crystal; space group; system; method; mean outward relaxation of the nearest neighbours around the defect [Å]; greatest distance moved by any host atom [Å]
GaAl2As3; P3m1; neutral As vacancy (next to 3 Al and 1 Ga), supercell of 24 atoms; DFT (r2SCAN); -0.159; 0.575
ordered Ga0.5Al0.5P; Pmn2_1; neutral P-on-Ga antisite, biaxially strained by +1.5% in the (001) plane, cell of 32 atoms; DFT (PBEsol); 0.038; 0.065
TiPt2Se6; P-3m1; neutral Pt vacancy, 36-atom cell; PBE+D3(BJ); -0.128; 0.503
SnSi2Ge3; P3m1; neutral Sn vacancy, supercell of 24 atoms; DFT (r2SCAN); -0.305; 0.487
Bi4S3Te3; P-1; neutral Bi vacancy (site 1 of 2), 30-atom cell; PBE+D3(BJ); 0.019; 0.389
Li6SbBi; R-3m; neutral Li vacancy (next to 1 Bi, 10 Li and 3 Sb), -0.5% biaxial strain in the (0001) plane (cubic {111}), 32-atom supercell; DFT (PBEsol); -0.170; 0.906
Cd6S5Te; P3m1; neutral Cd vacancy (site 3 of 6), 36-atom cell; DFT (PBEsol); -0.068; 0.171
HfTi2N3; P-3m1; neutral N vacancy (next to 3 Hf and 3 Ti), supercell of 24 atoms; DFT (PBEsol); 0.040; 0.069